Relaxed structures from a DFT study of interstitial O near the interface of SiO2 on the polar faces of 4H-SiC

They can include metastable forms and reference structures, such as a clean host or a free molecule. Learned potentials proposed many of the starting structures, and made any amorphous part.

A periodic cell (C182H16O127Si240, charge -1, net moment 1 μB), relaxed in HSE06:
565
Lattice="10.6704 11.089 0 -11.524 11.089 0 -0.8096 0.6209 25.9901" pbc="T T T"
C 4.054 4.634 0.513
C 3.162 7.628 0.633
C 2.734 18.691 0.647
C 0.97 5.299 0.733
C -4.942 6.817 0.656
C 6.147 6.863 0.706
C -2.828 9.023 0.711
C 8.263 9.04 0.705
C -3.563 12.13 0.743
C 7.536 12.137 0.749
C -6.593 12.716 0.657
C 4.503 12.719 0.695
C 1.887 2.377 0.773
C -1.081 3.051 0.806
C -1.91 6.062 0.812
C 0.181 8.288 0.817
C -5.794 9.8 0.786
C 5.302 9.816 0.801
C -8.782 10.551 0.775
C 2.319 10.566 0.777
C -0.675 11.195 0.786
C 10.423 11.203 0.778
C 1.457 13.463 0.801
C -1.511 14.134 0.811
C -4.497 14.976 0.785
C 6.605 14.975 0.793
C 0.524 16.385 0.757
C -2.344 17.16 0.786
C -0.251 19.377 0.817
C 3.599 15.7 0.921
Si 2.749 5.854 1.178
Si -7.898 13.982 1.242
Si 2.286 16.948 1.242
Si -3.254 7.305 1.335
Si -6.22 8.055 1.313
Si 4.87 8.086 1.34
Si -4.068 10.318 1.276
Si 7.029 10.331 1.287
Si 3.187 13.947 1.327
Si -5.791 16.217 1.297
Si 5.321 16.206 1.333
Si -3.674 18.413 1.339
Si 0.609 3.577 1.396
Si -2.362 4.316 1.398
Si -0.227 6.582 1.445
Si 1.892 8.823 1.352
Si -1.122 9.494 1.387
Si -7.064 11.03 1.366
Si 4.033 11.042 1.385
Si -10.064 11.744 1.39
Si 1.028 11.747 1.403
Si -4.93 13.26 1.358
Si 6.166 13.266 1.371
Si 0.177 14.664 1.41
Si -2.787 15.41 1.386
Si -0.666 17.674 1.446
Si 1.466 19.896 1.352
Si -1.548 20.589 1.381
Si -1.894 12.449 1.511
Si 9.206 12.453 1.511
C 2.749 5.841 3.13
C -3.227 7.311 3.228
C -6.217 8.058 3.209
C 4.874 8.068 3.223
C 1.902 8.802 3.241
C -4.067 10.307 3.195
C 7.031 10.312 3.203
C -7.063 11.03 3.245
C -4.933 13.237 3.242
C -7.904 13.984 3.168
C 3.183 13.958 3.238
C -5.8 16.198 3.198
C 5.315 16.199 3.238
C 2.301 16.938 3.187
C -3.653 18.408 3.228
C 1.474 19.89 3.242
C 0.621 3.606 3.273
C -2.361 4.354 3.272
C -0.223 6.568 3.297
C -1.102 9.515 3.268
C 4.032 11.029 3.263
C 1.037 11.748 3.282
C -10.057 11.755 3.269
C -1.926 12.471 3.344
C 9.175 12.476 3.345
C 6.168 13.238 3.256
C 0.187 14.692 3.287
C -2.792 15.447 3.262
C -0.659 17.661 3.3
C -1.529 20.61 3.264
Si 2.342 4.123 3.825
Si 4.446 6.338 3.826
Si -4.509 8.564 3.83
Si 6.588 8.57 3.835
Si -6.216 14.473 3.845
Si 4.018 17.425 3.837
Si 0.211 1.893 3.927
Si -0.653 4.84 3.897
Si -3.655 5.593 3.872
Si 1.495 7.069 3.855
Si -1.523 7.799 3.887
Si -7.49 9.297 3.86
Si 3.604 9.301 3.874
Si 0.612 10.019 3.888
Si -2.377 10.745 3.902
Si 8.723 10.75 3.905
Si -5.355 11.513 3.862
Si 5.741 11.516 3.874
Si 2.751 12.248 3.894
Si -8.339 12.263 3.858
Si -0.22 12.978 3.933
Si -3.228 13.721 3.889
Si 7.871 13.721 3.9
Si 4.882 14.471 3.867
Si 1.907 15.208 3.852
Si -1.084 15.931 3.897
Si -4.089 16.684 3.85
Si 1.055 18.165 3.876
Si -1.95 18.893 3.889
Si 0.189 21.113 3.882
C 2.344 4.123 5.736
C 4.451 6.341 5.729
C 1.492 7.07 5.749
C -4.508 8.561 5.732
C 6.586 8.564 5.735
C -6.213 14.468 5.744
C -4.086 16.685 5.742
C 4.026 17.431 5.738
C 0.201 1.896 5.8
C -0.654 4.846 5.774
C -3.65 5.595 5.758
C -1.516 7.803 5.77
C -7.49 9.3 5.757
C 3.605 9.298 5.766
C 0.618 10.023 5.78
C -2.376 10.75 5.781
C 8.722 10.754 5.784
C -5.355 11.503 5.753
C 5.741 11.504 5.763
C 2.753 12.249 5.785
C -8.34 12.259 5.761
C -0.229 12.981 5.804
C -3.23 13.72 5.769
C 7.87 13.72 5.778
C 4.887 14.466 5.762
C 1.913 15.211 5.754
C -1.086 15.938 5.774
C 1.058 18.166 5.763
C -1.946 18.897 5.771
C 0.191 21.119 5.776
Si 0.641 3.627 6.382
Si -2.368 4.359 6.379
Si 2.762 5.841 6.383
Si -0.217 6.576 6.37
Si -3.233 7.326 6.364
Si -6.212 8.065 6.369
Si 4.883 8.063 6.371
Si 1.905 8.793 6.392
Si -1.09 9.526 6.399
Si -4.084 10.273 6.393
Si 7.013 10.275 6.398
Si -7.061 11.022 6.387
Si 4.036 11.019 6.4
Si 1.05 11.749 6.412
Si -10.042 11.756 6.404
Si -1.949 12.48 6.384
Si 9.152 12.483 6.389
Si -4.94 13.224 6.375
Si 6.16 13.224 6.384
Si -7.911 13.979 6.387
Si 3.185 13.975 6.394
Si 0.209 14.714 6.384
Si -2.8 15.449 6.369
Si -5.796 16.198 6.358
Si 5.304 16.199 6.365
Si 2.333 16.933 6.386
Si -0.65 17.668 6.372
Si -3.664 18.416 6.36
Si 1.479 19.889 6.389
Si -1.516 20.62 6.399
C -0.212 6.582 8.246
C -3.235 7.334 8.238
C -2.797 15.447 8.244
C -5.799 16.201 8.24
C 5.302 16.202 8.244
C -0.643 17.673 8.243
C -3.664 18.422 8.234
C 0.646 3.628 8.259
C -2.364 4.356 8.254
C 2.759 5.841 8.28
C -6.208 8.067 8.261
C 4.886 8.063 8.266
C -9.19 8.802 8.276
C 1.907 8.795 8.28
C -1.087 9.533 8.281
C -4.084 10.279 8.284
C 7.014 10.279 8.288
C -7.062 11.021 8.284
C 4.037 11.016 8.291
C -10.044 11.76 8.293
C 1.05 11.755 8.295
C -1.95 12.477 8.253
C 9.151 12.479 8.259
C -4.945 13.214 8.256
C 6.157 13.213 8.263
C -7.91 13.974 8.285
C 3.188 13.971 8.286
C 0.215 14.716 8.255
C 2.333 16.933 8.278
C -1.513 20.625 8.281
Si -1.934 6.116 8.824
Si -1.488 14.193 8.84
Si -4.534 14.946 8.831
Si 6.566 14.946 8.836
Si -2.364 17.204 8.819
Si -1.055 3.105 8.851
Si 1.053 5.346 8.912
Si -4.933 6.833 8.886
Si -7.907 7.571 8.906
Si 3.189 7.565 8.917
Si 0.198 8.3 8.901
Si -2.802 9.046 8.902
Si -5.789 9.785 8.919
Si 5.31 9.781 8.924
Si -8.764 10.525 8.915
Si 2.333 10.52 8.916
Si -11.76 11.266 8.908
Si -0.667 11.265 8.906
Si -3.651 12.006 8.912
Si 7.449 12.006 8.918
Si -6.641 12.74 8.939
Si 4.459 12.737 8.938
Si -9.613 13.491 8.925
Si 1.483 13.488 8.918
Si -7.49 15.697 8.917
Si 3.609 15.696 8.909
Si 0.624 16.436 8.9
Si -5.36 17.919 8.887
Si -0.228 19.391 8.897
Si -3.227 20.134 8.902
C -1.041 3.093 10.709
C -1.933 6.121 10.67
C -1.476 14.18 10.693
C -4.543 14.936 10.679
C 6.559 14.936 10.683
C -2.363 17.21 10.664
C 1.053 5.343 10.82
C -4.931 6.832 10.78
C -7.901 7.577 10.802
C 3.194 7.567 10.821
C 0.195 8.295 10.79
C -2.802 9.046 10.794
C -5.787 9.787 10.822
C 5.311 9.782 10.825
C -8.767 10.528 10.801
C 2.331 10.521 10.799
C -11.763 11.275 10.797
C -0.669 11.273 10.792
C -3.647 12.012 10.819
C 7.454 12.011 10.826
C -9.614 13.5 10.83
C 1.483 13.497 10.813
C -7.485 15.698 10.822
C 3.615 15.696 10.807
C 0.625 16.433 10.798
C -5.358 17.919 10.781
C -0.231 19.386 10.783
C -3.227 20.134 10.794
C -6.643 12.74 10.867
C 4.458 12.735 10.86
Si -2.363 4.354 11.089
Si -2.793 15.442 11.081
Si -5.325 5.093 11.38
Si -0.257 6.562 11.396
Si -3.215 7.3 11.384
Si -9.198 8.802 11.41
Si 1.897 8.8 11.42
Si -1.084 9.544 11.392
Si -4.077 10.282 11.437
Si 7.021 10.28 11.439
Si -10.05 11.766 11.408
Si 1.046 11.763 11.396
Si -1.938 12.515 11.447
Si -4.917 13.254 11.448
Si 6.18 13.253 11.449
Si 0.173 14.71 11.428
Si -5.751 16.182 11.386
Si 2.341 16.94 11.415
Si -0.684 17.65 11.383
Si -3.641 18.387 11.383
Si -1.509 20.631 11.391
Si -1.508 1.425 11.454
Si 0.605 3.622 11.458
Si 2.766 5.844 11.454
Si -6.197 8.064 11.456
Si 4.902 8.059 11.463
Si -7.073 10.999 11.483
Si 4.023 10.997 11.479
Si -7.921 13.991 11.502
Si 3.178 13.985 11.479
C -2.356 4.338 12.812
C -2.785 15.426 12.802
C 1.051 11.766 13.243
C -5.279 5.083 13.257
C -0.285 6.532 13.295
C -3.197 7.269 13.276
C -9.218 8.797 13.281
C 1.877 8.798 13.294
C -1.081 9.558 13.258
C -4.077 10.282 13.322
C 7.02 10.281 13.325
C -10.046 11.768 13.263
C -5.703 16.171 13.264
C 2.365 16.958 13.295
C -0.711 17.62 13.28
C -3.621 18.357 13.274
C -1.506 20.646 13.258
C -1.513 1.452 13.428
C 0.565 3.626 13.411
C 2.787 5.86 13.358
C -6.179 8.059 13.394
C 4.92 8.055 13.402
C -7.075 10.98 13.409
C 4.021 10.981 13.4
C -1.939 12.542 13.414
C -4.9 13.269 13.377
C 6.193 13.27 13.38
C 3.161 14.003 13.424
C 0.137 14.715 13.354
C -7.939 14.012 13.464
Si -0.904 4.793 13.842
Si -3.461 5.436 13.785
Si -1.502 7.816 13.84
Si -1.323 15.877 13.821
Si -3.879 16.523 13.785
Si -1.925 18.901 13.836
Si -2.743 2.882 13.87
Si -6.548 6.3 13.896
Si 4.561 6.299 13.921
Si 1.421 7.074 13.893
Si -10.478 10.045 13.878
Si 0.615 10.055 13.88
Si -2.366 10.779 13.924
Si 8.73 10.773 13.925
Si -3.159 13.97 13.866
Si 1.831 15.285 13.94
Si 1.001 18.153 13.863
Si 0.226 1.872 13.993
Si 2.249 4.199 14.042
Si -4.435 8.527 13.951
Si 6.666 8.525 13.953
Si -7.545 9.211 14.036
Si 3.556 9.218 14.033
Si -5.349 11.523 13.967
Si 5.742 11.521 13.966
Si -8.362 12.236 13.965
Si 2.728 12.235 13.954
Si -0.195 12.971 13.971
Si -6.169 14.506 13.96
Si 4.915 14.508 13.951
C -2.381 4.407 15.128
C -2.79 15.493 15.118
H 1.26 7.141 15.34
H 0.852 18.218 15.309
O -6.338 6.171 15.524
O 4.808 6.166 15.549
O -1.563 7.941 15.469
O -10.428 10.213 15.522
O 0.651 10.237 15.521
O -2.368 10.507 15.55
O 1.606 15.613 15.516
O -1.983 19.029 15.465
O -4.111 8.558 15.58
O 6.992 8.557 15.581
O -7.789 8.925 15.649
O 8.737 10.505 15.553
O 5.639 11.541 15.58
O -5.435 11.556 15.584
O -8.575 12.115 15.594
O 2.517 12.11 15.581
O 0.022 12.789 15.603
O -6 14.725 15.589
O 5.053 14.732 15.58
O 0.426 1.654 15.652
O 1.997 4.492 15.657
O 3.333 8.94 15.65
Si -2.616 9.001 16.116
Si -3.037 20.084 16.119
H -2.401 4.447 16.213
Si -9.998 11.628 16.222
Si 1.066 11.671 16.203
H -2.792 15.525 16.204
Si -6.326 16.008 16.521
Si 4.712 16.018 16.508
Si 1.912 16.215 16.977
H -0.719 1.775 17.086
Si 2.408 5.147 17.09
O 2.448 6.761 17.083
Si -8.057 8.229 17.112
Si 3.063 8.265 17.115
Si 5.768 11.853 17.148
O 1.951 17.833 17.075
Si -5.279 11.841 17.153
O 7.001 12.873 17.338
O -4.002 12.804 17.357
O -7.637 15.672 17.399
O 3.388 15.687 17.37
O -4.874 5.304 17.635
O -2.361 8.94 17.683
O -6.597 12.598 17.732
O 4.427 12.557 17.726
O -5.239 16.364 17.655
O -2.783 20.026 17.684
O -6.6 8.171 17.797
O 4.498 8.225 17.839
O -9.879 11.488 17.822
O 1.188 11.518 17.81
O -1.098 1.556 17.945
O -5.07 10.394 17.857
O 6.049 10.42 17.862
O 2.038 9.113 18.036
O -1.504 12.584 18.032
O 0.879 15.471 17.951
O -9.038 9.096 18.065
O 1.515 4.606 18.323
Si 8.162 13.249 18.394
Si -2.901 13.254 18.446
O -2.404 3.782 18.515
O -2.769 14.878 18.505
Si -5.555 9.057 18.637
H -0.752 12.893 18.55
O -2.171 6.485 18.723
Si 5.564 9.1 18.665
O -2.575 17.578 18.724
Si -2.732 7.992 18.933
Si 1.457 10.338 18.921
Si -3.147 19.08 18.939
O -4.341 8.07 19.031
Si -9.629 10.317 18.951
O -4.761 19.174 19.042
Si -6.963 13.327 19.137
Si 4.054 13.352 19.101
Si -5.275 5.066 19.237
O 2.498 13.741 19.185
O -8.527 13.714 19.271
Si -5.61 16.135 19.259
O -6.045 14.596 19.431
O 5.011 14.599 19.354
Si 1.306 14.823 19.385
Si -2.442 5.075 19.49
Si -2.778 16.161 19.503
Si 1.891 3.729 19.648
H -6.31 5.979 19.693
O 0.05 10.047 19.651
H -6.644 17.051 19.731
O -0.366 21.124 19.677
O 7.752 12.544 19.792
O -3.413 12.67 19.871
O -6.25 9.55 19.993
O 4.883 9.618 20.023
O 0.02 14.005 19.985
O -3.921 5.233 20.118
O 2.5 10.658 20.138
O -4.264 16.3 20.14
O 0.529 3.035 20.179
O -8.583 10.668 20.162
O -2.074 8.621 20.252
O -6.563 12.257 20.265
O 4.46 12.315 20.265
O 1.597 16.061 20.316
O -2.503 19.707 20.259
O -1.673 15.939 20.647
O -1.35 4.85 20.654
Si -7.032 10.775 20.671
Si 4.038 10.824 20.67
Si -1.031 9.716 20.807
Si -1.434 20.762 20.84
O 2.435 4.679 20.874
Si -0.797 14.696 21.242
Si -0.52 3.61 21.285
O -1.866 11.011 21.291
O 9.242 10.967 21.343
Si -2.815 12.333 21.328
Si 8.251 12.251 21.294
O -1.537 2.455 21.737
O 1.051 6.72 21.761
O -1.859 13.575 21.755
O 0.815 17.853 21.765
O 3.254 15.918 21.994
Si 1.554 16.36 21.988
O -0.265 9.028 22.06
O -0.676 20.043 22.064
Si 1.65 5.268 22.171
O -6.528 10.716 22.212
O 4.485 10.782 22.23
O 6.916 12.069 22.22
O -4.124 12.101 22.28
O 0.287 15.246 22.31
O 0.409 4.239 22.476
Si -0.151 18.665 22.741
Si 0.186 7.657 22.758
Si -5.443 11.567 23.081
Si 5.598 11.617 23.081
O -1.121 6.798 23.223
O -1.473 17.789 23.176
O 2.525 5.52 23.51
Si 3.463 16.231 23.562
O 1.944 16.745 23.712
O -6.297 12.684 23.847
O 4.793 12.788 23.839
O -5.898 6.043 24.001
O 1.136 7.96 24.04
O -2.257 4.462 24.129
O -2.685 15.548 24.139
O 0.642 19.075 24.098
O -7.448 14.79 24.24
O -1.321 2.043 24.344
O -7.169 8.167 24.286
O 3.918 8.192 24.278
O -4.417 8.272 24.287
O 6.644 8.289 24.296
O -4.919 10.682 24.315
O 6.127 10.709 24.304
O -1.767 13.117 24.349
O -6.461 17.091 24.323
O -8.691 10.091 24.383
O 2.394 10.148 24.361
O -2.372 10.376 24.366
O 8.679 10.413 24.35
O -11.098 11.232 24.358
O 0.016 11.271 24.361
O -8.897 12.646 24.383
O 2.217 12.72 24.401
Si -1.502 5.88 24.489
O 3.686 14.95 24.505
Si -1.903 16.961 24.479
Si -7.859 16.271 24.614
Si -5.775 7.473 24.75
Si 5.302 7.527 24.83
Si -8.672 8.513 24.778
Si 2.43 8.589 24.775
Si -3.782 9.683 24.847
Si 7.279 9.719 24.839
Si -7.456 13.291 24.762
Si 3.645 13.395 24.798
Si -9.592 11.291 24.92
Si 1.518 11.364 24.925
Si -1.455 11.63 24.914
Si 9.635 11.633 24.905
Si -2.291 3.124 25.073
Si -2.721 14.211 25.075
O -0.094 5.673 25.311
O -0.536 16.742 25.348
O -2.953 17.869 25.343
O -2.542 6.761 25.371
O -4.076 13.237 25.364
O 7.035 13.228 25.365
H 0.995 3.004 25.669
H -0.649 8.865 25.713
H -6.635 10.436 25.684
H 4.457 10.459 25.7
H 0.605 14.118 25.695
H -5.278 15.583 25.681
H 5.784 15.599 25.688
H -1.07 19.944 25.713
